LiFeO3 in R-3, no. 148 by HSE06 → magnetic moment 0.0 μB per atom
Cu2NiO2 in C2/c, no. 15, up-down-up-down spin configuration by LDA → magnetic moment 0.0 μB per atom
Ti3Cu4 in I4/mmm, +2.4% biaxial strain in the (001) plane, other dimensions held by GGA-PBEsol → magnetic moment 0.1 μB per atom
CaMnAsH in P4/nmm, no. 129, external pressure of 15 GPa by v2-sregTM → magnetic moment 0.4 μB per atom
CdLa2MnO6 in R3, no. 146, 71% unlike-species pairs, R3 ordering by GGA-PBEsol → magnetic moment 0.3 μB per atom
dimanganese nitride in P-31m, no. 162, parallel (FM) spin order by mBEEF → magnetic moment 1.6 μB per atom
CrSn2O6 in P42/mnm, -1.6% uniaxial strain along [110] by GGA-PBEsol → magnetic moment 0.2 μB per atom
Sr2CaCoS6 in P21/c, spins ferromagnetic by HSEsol → magnetic moment 0.1 μB per atom
U4ReOsAl6 in P-3m1, no. 164 by PBEsol+SOC → magnetic moment 0.6 μB per atom
Ta2VO6 in P42/mnm, no. 136, +2% equibiaxial strain in (001) by r2SCANh (remark: not the ground state) → magnetic moment 0.3 μB per atom
WV2O6 in C2, no. 5, in the ferromagnetic phase by HSE06 → magnetic moment 0.4 μB per atom
CoPd2 in Pnma, no. 62 by GGA-PBEsol → magnetic moment 0.9 μB per atom
TiTe3 in P4/mmm by revTPSS → magnetic moment 0.5 μB per atom
MnFeAu4Pd3 in P-1, P-1 order with 100% unlike pairs by GGA-PBEsol → magnetic moment 0.9 μB per atom
Hf2CrPt in P4/mmm, no. 123 by LDA → magnetic moment 0.1 μB per atom
V2Mn3CoGa2 in R3m, no. 160 by GGA-PBEsol → magnetic moment 0.2 μB per atom